DFT results

a Si dangling bond with three Si back-bonds in the near-interface region of Si(001) covered by HfSiO4 (0.5 Å into the Si from interface 2, the lower (001) face of Si against HfSiO4, total charge +1, reaction: Si-H → bare Si + H in a nearby bond) was studied in r2SCAN + harmonic transition-state theory (remark: one path at one site in one model; only H's modes are counted; no tunnelling; the same calculation in HSE06 missed its lab check), where its kinetic isotope effect on the reverse rate, hydrogen over deuterium (at 125 °C) equals 1.9 and its kinetic isotope effect on the reverse rate, hydrogen over deuterium (at 400 °C) equals 1.6.